Calculated properties

Ga2SbS4 in I4/m, As substituting for Sb, 1 in 4 by LAK (remark: doubtful: it includes the strain energy of another functional's geometry) => substitutional energy 0.7 eV